Compound & Symmetry & System & Theory & Remark & Result \\
\hline
Sc2ZrN3 (001) & Immm & 14.3 Å film & SevenNet-l3i5 (machine-learned potential) & - & surface energy per unit area 1.97 J m⁻² \\
MoWTe4 & Pmn21 & - & HSE06+D3(BJ) & doubtful: the cell's symmetry or starting geometry may have kept it from a lower structure & cell volume per atom 23.5 Å³/atom \\
CuPdCo8Ni & Cm & - & EAM (force field) & - & isotropic shear modulus μ (Hill approximation) 58.09 GPa; aggregate Young's modulus Y (VRH) 156.2 GPa; highest Γ-point phonon frequency of the simulation cell 288.4 cm⁻¹; mixing energy relative to Pd2Co8Ni and Cu2Co8Ni in the C2/m structure 0.054 meV/atom; polycrystalline Poisson's ratio ν (Hill average) 0.345; polycrystalline longitudinal sound velocity 5.185 km/s \\
Rh2B & Pnnm & (001) surface, 6.3 Å film & DFT-r2SCAN & - & surface energy per unit area 2.67 J m⁻² \\
PtNi3 (100) & I4/mmm & 7.2 Å film & optB88-vdW & - & calculated Eg 0.00 eV \\
BaYIn2 (110) & P4/mmm & 8.3 Å film & DFT (LDA) & - & electronic density of states near the Fermi level (within about 0.2 eV) 0.693 states/eV per atom \\
RhCoNiAl & I-4m2 & neutral nickel antisite on the aluminum site, 32-atom cell & DFT-PBEsol & - & electronic density of states near the Fermi level (within about 0.4 eV) 1.171 states/eV per atom; spin polarization P close to the Fermi level -41.67 %; largest local spin magnetic moment μ_spin 1.409 μB \\
Ag2GaBO4 & I-4 & - & HSE03 & - & conduction-band effective mass 0.34 m0 \\
LaTaGe & P4/nmm & - & DFT-HSE06 & - & calculated Eg 0.00 eV \\
Si3CGe2 & Cm & - & MVS & - & electronic density of states near the Fermi level (within about 0.4 eV) 0.026 states/eV per atom \\
Ti3V2C5 & C2/m & - & DFT-PBEsol & - & electronic density of states near the Fermi level (within about 0.4 eV) 0.345 states/eV per atom \\
LaPdGaAl2 & Imm2 & - & DFT (LDA) & - & calculated Eg 0.00 eV \\